## Au2GeBi2 (100) surface (space group P-1), 7.9 Å thick film
HSE12s results
work function φ: 4.2 eV

## Ba2CaBiO6 (space group R-3), (11-20) surface, 9.2 Å film
HISS results
work function φ: 6.9 eV